Computed values

| crystal | space group | system | theory | theoretical band gap [eV] |
|---|---|---|---|---|
| MgCdZn2O4 | Amm2 | -1.6% uniaxial strain along [010] | LDA | 0.68 |